Computed values

a (11-20)-oriented Cd2Zn2Se3Te surface [R3m, rhombohedral] (10.5 Å film) was studied in HSE06, where its ionization energy equals 6.0 eV.
Within EV93, a (10-11)-oriented alpha-quartz GeO2 surface [P3121, trigonal] (6.9 Å film) is found to have an ionization energy of 7.2 eV.
Within SCAN, a (001)-oriented K2MgGeSe4 surface [I-42m, tetragonal] (10.0 Å film) is found to have an ionization energy of 5.3 eV.
Within r²SCAN+D3(BJ), a sheet of Sb2Te5 [C2/m] (1 layer) is found to have an ionization energy of 5.2 eV.
a (010)-oriented Sc3InN4 surface [Pmmn, orthorhombic] (11.3 Å film) was studied in LDA, where its ionization energy equals 3.9 eV.
Within HSE06, a (100)-oriented AgInSe2 surface [Pna21, orthorhombic] (7.3 Å film) is found to have an ionization energy of 6.3 eV.
a (11-20)-oriented Li3AcBi2 surface [P-3m1, trigonal] (9.5 Å film) was studied in r²SCAN, where its ionization energy equals 3.8 eV.
Within HISS, a sheet of VPt3S2Se6 is found to have an ionization energy of 6.3 eV.
A neutral vacancy on the oxygen sublattice in a sheet of ZrP2O6F2 (33-atom cell) was studied in HISS (remark: doubtful), where its ionization energy equals 8.9 eV.
Within BEEF-vdW, the (100) surface of Al6P5Sb [C2] (11.8 Å film) is found to have an ionization energy of 5.6 eV.
Within GGA-PBEsol, a (001)-oriented Sn2GeSi surface [P21/m, monoclinic] (20.9 Å film, hydrogen-capped) is found to have an ionization energy of 4.4 eV.
Within r²SCAN, a (11-20)-oriented InGaF6 surface [R-3, rhombohedral] (12.9 Å film) is found to have an ionization energy of 10.1 eV.
Within r²SCAN, the (100) surface of RbKMgH4 [I4mm] (6.1 Å film) is found to have an ionization energy of 3.6 eV.
A freestanding sheet of Bi4Sb2SeTe8 was studied in r²SCAN, where its ionization energy equals 5.4 eV.
Within r²SCAN+D3(BJ), a (001)-oriented LiLuS2 surface [I41/amd, tetragonal] (8.1 Å film) is found to have an ionization energy of 5.2 eV.
a (10-10)-oriented CmCl3 surface [P63/m, hexagonal] (19.1 Å film) was studied in GGA-PBEsol, where its ionization energy equals 7.4 eV.
Within rev-vdW-DF2, the (100) surface of Li2TlAsS4 [I-42m] (9.9 Å film) is found to have an ionization energy of 6.0 eV.
A freestanding sheet of ZnTe [R-3m, rhombohedral] (3 layers) was studied in HSE06+D3, where its ionization energy equals 5.6 eV. In the lab, ZnTe (phase not stated) shows an ionisation energy of 5.76 eV (photothreshold).
A freestanding sheet of WMoS4 [Pc, monoclinic] (1 layer) was studied in HSE06+D3, where its ionization energy equals 6.2 eV.
a (001)-oriented RbAgS3 surface [C2/c, monoclinic] (3.5 Å film) was studied in LDA, where its ionization energy equals 4.6 eV.
The (010) surface of Bi3AsSe3 [P21/m] (6.3 Å film) was studied in HSE12s, where its ionization energy equals 4.9 eV.
Within HSE12, a (110)-oriented In2SeS surface [Pmn21, orthorhombic] (3.8 Å film) is found to have an ionization energy of 6.2 eV.
Within r²SCAN, a (010)-oriented KNa2P surface [Pmmn, orthorhombic] (6.4 Å film) is found to have an ionization energy of 2.7 eV.
Within rVV10, a freestanding sheet of MgAl2Se4 [R-3m, rhombohedral] (1 layer) is found to have an ionization energy of 5.1 eV.